* Ga2In2P3Sb in No. 160: PET-OMAD-S (machine-learned potential) (remark: without LO-TO splitting) highest zone-center phonon frequency 350 cm-1